copper [Fm-3m], Mn_Cu-C_i pair, 108-site supercell | r2SCAN meta-GGA (remark: not checked against measurements; only an order of magnitude, with no vibrational entropy) | log₁₀ K_eq for the pairing reaction X + Y ⇌ XY at 100 °C (dilute limit, concentrations normalized per host atom) 6.0 | log₁₀ K_eq for the pairing reaction X + Y ⇌ XY at 400 °C (dilute limit, concentrations normalized per host atom) 3.7